Simulation summary

| Formula | Symmetry | Case | lab value | Functional | Remark | Result |
|---|---|---|---|---|---|---|
| Br1 C1 N1 | #59 | - | density = 2.005 g/cm³ | HSE06+D3 | - | unit cell dimension a 4.143 Å; cell parameter along the b axis 6.042 Å; c lattice constant 5.740 Å; volumetric mass density 2.448 g cm⁻³; mean NN distance 1.363 Å |
| Ag1 Cu6 Ni1 | #10 | - | - | PBEsol | without LO-TO splitting | highest phonon wavenumber at q = 0 (without LO–TO splitting) 278 cm^-1 |
| Nb6 Ni1 Pt1 | #200 | - | - | HISS+SOC | - | mean atomic volume 16.6 Å³ per atom |
| Al4 Co1 Ni1 Pt2 | #99 | - | - | PBEsol | - | calculated Eg 0.00 eV |
| MgZn3SeTe3 | Amm2 | - | - | PET-OMat-S (machine-learned potential) | - | bulk elastic modulus 42 GPa |
| Al1 As1 Ga2 P2 | #25 | - | - | TM | doubtful: it includes the strain energy of another functional's geometry | formation energy per atom -0.39 eV per atom |
| Br1 Cl3 Cs2 Yb1 | #63 | - | - | PBEsol | - | mean atomic volume 34.6 Å³ per atom |
| C2 Ca1 Cd1 O6 | #148 | - | - | MACE-MPA-0 (machine-learned potential) | - | mean atomic volume 12.4 Å³ per atom |
| Hg2 Mg1 Te6 Zn3 | #8 | - | - | LDA | - | effective mass of electrons 0.04 m_e |
| B2 Ga1 N1 Sb2 | #156 | - | - | HISS | - | D(E) averaged from about 0.2 eV below to about 0.2 eV above EF 0.043 states/eV per atom; Voigt–Reuss–Hill shear modulus 88.74 GPa; Hill-averaged Young's modulus 214.0 GPa; C11 250.7 GPa; C12 61.21 GPa; C13 41.56 GPa |
| O2 Si1 V1 | #166 | - | - | r²SCAN+rVV10 | - | D(E) averaged from about 0.2 eV below to about 0.2 eV above EF 0.627 states/eV per atom; mean carrier speed at the Fermi energy 3.655 10⁵ m/s |
| CsAgO2 | Cmcm | - | - | r²SCAN | - | volumetric mass density 4.684 g cm⁻³; mean NN distance 2.243 Å; unit cell dimension a 5.082 Å; cell parameter along the b axis 12.74 Å; c lattice constant 5.972 Å; mean Cs-site bond distance (CN = 6) 3.090 Å |
| Na2ScCoO4 | P2/m | - | - | RPA@r²SCAN | - | formation energy per atom -2.27 eV per atom |
| Al1 Co1 Cu2 O4 | #164 | - | - | r²SCAN | - | formation energy per atom -1.74 eV per atom |
| Co1 Ni1 Si2 Ti2 | #160 | biaxially strained by +2% in the (0001) plane | - | r²SCAN | - | calculated Eg 0.00 eV |
| Al1 B1 Ga4 N6 | #156 | - | - | HSE06 | - | calculated Eg 3.68 eV |